DFT results

## O<sub>9</sub>P<sub>2</sub>V<sub>2</sub> (Pnma)
r²SCAN+U results
average Bader volume of V: 7.0 Å^3
average Bader volume of P: 2.8 Å^3
average Bader volume of O: 15.5 Å^3

## Ru5PtAl6 (Immm)
r²SCAN results
average Bader volume of Ru: 21.6 Å^3
average Bader volume of Pt: 23.1 Å^3
average Bader volume of Al: 4.8 Å^3

## TcSe3O4 (Pm)
r²SCAN+rVV10 results
energy separation ΔE to the next valence band: 0.58 eV

## Cu<sub>3</sub>Y<sub>2</sub>Zn<sub>4</sub> (Fmmm)
r²SCAN results
interband contribution to ε<sub>2</sub> at 3 eV: 7.8
interband contribution to ε<sub>2</sub> at 5 eV: 6.4